Crystal	System	Functional	Remark	Result
the gas-phase abstraction Rh(MeCp)(chd) + CH3 → Rh(cyclo[CH2CHCHCHCHCH])(MeCp) + CH4	chd: 1,3-cyclohexadiene	transition-state theory with Eckart tunneling on PW6B95-D3(BJ)//ωB97X-D3(BJ)	not checked against measurements	log10 of the high-pressure-limit rate constant (cm³ molecule⁻¹ s⁻¹) at 100 °C -15.6; log10 of the high-pressure-limit rate constant (cm³ molecule⁻¹ s⁻¹) at 200 °C -15.2; log10 of the high-pressure-limit rate constant (cm³ molecule⁻¹ s⁻¹) at 300 °C -14.8; log10 of the high-pressure-limit rate constant (cm³ molecule⁻¹ s⁻¹) at 400 °C -14.5
(101)-oriented alpha-cristobalite SiO2 with a silanol number of 4.9 OH/nm2 (all single silanols)	reaction O-Ga(NMe2)2* + NH3 → O-Ga(NH2)(NMe2)* + HNMe2 (co-reactant's ligand exchange; following O-H* + Ga(NMe2)3 → O-Ga(NMe2)2* + HNMe2; the grafted Ga is bonded to one O and one OH of the surface), lateral cell size 1.63 nm²	r²SCAN+rVV10	not checked against measurements	reaction energy with reactants and products at infinite separation 0.61 eV; E_rxn at the preferred site among those considered (non-interacting reactants to non-interacting products) 0.02 eV; E(adsorbed products before desorption) − E(separated reactants) -0.90 eV; energy cost of releasing the product molecule from the surface into the gas phase 1.51 eV
a-InGaZnO (In:Ga:Zn = 1:1:4)	Zn atom (bonded to 5 O; 2.41 Å from the defect) at interstitial H (charge +1; as a hydroxyl; nearest metals Zn at 2.4 Å, Zn at 2.4 Å, Zn at 2.4 Å, Zn at 2.6 Å and In at 2.7 Å)	DFT-r2SCAN	such values missed their lab check; a learned potential made the glass; includes a lasting rearrangement of the glass	C_Q (e²qQ/h) of ⁶⁷Zn 14.1 MHz; quadrupolar asymmetry parameter η_Q 0.43
orthorhombic germanium selenide	point defect Pt_Ge, each chemical potential set to the energy per atom of the pure element	r²SCAN+rVV10 with HSE06 band edges	not checked against measurements	formation energy with the Fermi level at midgap 0.83 eV; most stable charge state with the Fermi level at midgap 0.00 e
zinc- and zirconium-codoped wurtzite GaN, with 8.33% and 8.33% of cation sites occupied, respectively	(0001) film biaxially strained by -2%, one Ga40Zn4Zr4N48 SQS, P reversal in 48 f.u., lowest path found, path unconstrained	r²SCAN+rVV10	not checked against measurements	activation barrier for ferroelectric switching 114.9 meV per formula unit
the reaction Ni(CO)4* → Ni(CO)3* + CO* on Al/Ni-terminated NiAl(110) precovered with 5.3 CH3 per nm²	0.94 nm² cell	RPBE//rev-vdW-DF2	the clean surface was searched harder than the layer; the clean surface's value is doubtful	coverage-induced shift of the transition-state energy from its clean-surface value, both relative to the gas phase 0.90 eV
hydroxylated m-HfO2(-111) surface with 2.3 nm⁻² terminal OH, 2.3 nm⁻² bridging OH and 2.3 nm⁻² H2O	reaction O-H* + BCl3 → O-BCl2* + HCl (first ligand exchange), lateral cell size 1.31 nm²	transition-state theory on r²SCAN+rVV10	this method missed its lab check on barriers; a lower path may exist; other bonds change too	log10 surface reaction rate constant (s⁻¹, from the adsorbed state, 100 °C) -1.8; log10 surface reaction rate constant (s⁻¹, from the adsorbed state, 200 °C) 1.5; log10 surface reaction rate constant (s⁻¹, from the adsorbed state, 300 °C) 3.6; log10 surface reaction rate constant (s⁻¹, from the adsorbed state, 400 °C) 5.0
SiCl3N(CH3)2_ads → SiCl2N(CH3)2_ads + Cl_ads on silicon-terminated Mo5Si3(110)	-	rev-vdW-DF2	this method missed its lab check; the saddle is mainly another motion than the bond's breaking	activation energy (E_a) relative to the adsorbed reactant state 0.44 eV; transition-state energy referenced to the vapor-phase reactant -0.15 eV